amorphous InGaZnO4 with a low mass density of 4.75 g cm⁻³, Zn atom (bonded to 4 O; 2.93 Å from the defect) at interstitial H (charge -1; as a hydroxyl; nearest metals Ga at 2.3 Å, Zn at 2.4 Å, In at 2.6 Å, Zn at 2.9 Å and In at 3.0 Å) by r2SCAN (remark: not checked against measurements; a learned potential made the glass; metals trap two of the electrons, and in HSE06 such forms are almost never as stable as charge +1; without the cell's charged background, about 0.2 eV higher per unit of positive charge; with the core hole its sign may differ) → Zn 1s binding energy shift without final-state effects, relative to the Zn average in the defect-free film -0.48 eV, initial-state zinc 1s core-electron binding energy minus that of the same atom without the defect -0.20 eV